With a mean-field microkinetic model on r²SCAN+rVV10//rev-vdW-DF2 (worse than guessing on published processes), we obtain for thermal ALD of W on W(110) from WCl5, then CH3OH (doses: 10 Pa for 2 s then 100 Pa for 10 s, with 5 s purges) (remark: this model missed its lab check; saturation is unsure, as dense layers rebuild the surface; no growth of W, with solid C favoured; that may be false, as this functional puts deposition too far uphill) a net GPC (W, 400 °C) of 0.00 atoms/nm².
Calculations on scission of CCHCHCC* into CHCHC* and C2* on Al-terminated ZrAl$_3$ (110) in the D0₂₃ (ZrAl3-type) structure with harmonic transition-state theory on RPBE//rev-vdW-DF2 yield a log10 of the forward rate constant in s⁻¹ at 200 °C of -3.7, a log10 of the forward rate constant in s⁻¹ at 300 °C of -0.9, a log10 of the forward rate constant in s⁻¹ at 400 °C of 1.1 and a base-10 logarithm of the per-site reverse rate constant in s⁻¹ at 300 °C and unit coverages of 2.9.
With PBEsol, we obtain for S diffusion along the coincidence interface of Ru(0001) with Ti-terminated TiN(111) (matched at 16:13 surface cells, rotated by 13.9°, TiN strained by 0.3% and 0.3%) (remark: the same calculation in r2SCAN missed its lab check; an idealized interface) a ΔE$_{sub}$ of S relative to the most stable S state there of 0.00 eV, an energy of the S_Ru–V_Ru pair relative to the most stable S state there of 1.05 eV and an energy of the S interstitial/interstitialcy relative to the lowest-energy S configuration there of 1.18 eV.
With HSE06, we obtain for $\mathrm{Be_{Al}}$–$\mathrm{Be_{Al}}$ in aluminum nitride (charge -1, spin 1/2, about Cs symmetry, nucleus: Al with 4 N at 1.87 to 1.91 Å, 1.88 Å from the atom with the most spin, mean of 2 alike) (remark: the isotropic part lacks core polarization) an isotropic hyperfine parameter a for ²⁷Al of -30.0 MHz and a b(²⁷Al) = (A$_∥$ − A$_{iso}$)/2 of 1.04 MHz.
Calculations on a technetium substitutional on gallium in zinc blende GaAs (net spin 1 μB at charge +1 and 0 μB at charge 0) with HSE06 (remark: such values missed their lab check) yield a relaxation energy in charge state +1, from the equilibrium geometry of charge state 0 of 0.07 eV, a S$_{HR}$ in charge state +1, from the geometry of charge state 0 of 3.2, an effective phonon energy at charge +1, +1/0 configuration coordinate of 21 meV, a relaxation energy in charge state 0, from the equilibrium geometry of charge state +1 of 0.07 eV, a S$_{HR}$ in charge state 0, from the geometry of charge state +1 of 3.2 and an effective phonon energy at charge 0, +1/0 configuration coordinate of 21 meV.
With PBEsol, we obtain for the band of the antisymmetric C-H stretch of CH3 bonded to Si (6 modes per cell) at the reacting site before the step O-SiMe3* + AlMe3 → O-AlMe2* + SiMe4 (earlier: SiMe3(NMe2) binds at O-H and loses NMe2 as HNMe2) on hydroxylated α-Al2O3(0001), with 15.3 bridging OH per nm² (1.4 nm² cell) (remark: not checked against measurements) an infrared intensity per cell for polarization perpendicular to the surface of 20 km/mol.
With optB88-vdW on rev-vdW-DF2 geometries, we obtain for an ordered monolayer of the alkene C10H20 (Si-H* + R-CH=CH2 → Si-CH2CH2R*, R = octyl) on H-terminated Si(110) (one H per surface Si atom) (remark: this kind of calculation missed its lab check) a preferred areal density based on per-molecule energy (3.19 versus 4.79) of 4.79 molecules/nm².
With r2SCAN, we obtain for a Ga atom (bonded to 4 O; 2.60 Å from the defect) at an O vacancy (charge +2; the missing O was bonded to 1 In and 2 Ga; nearest metals Ga at 1.8 Å, In at 2.1 Å, Ga at 2.6 Å, Ga at 3.2 Å and In at 3.3 Å) in amorphous InGaO_x (In/Ga = 1/2) (remark: such values missed their lab check; a learned potential made the glass; includes a lasting rearrangement of the glass) a C_Q(⁷¹Ga) of 32.9 MHz and a η$_Q$ of 0.43.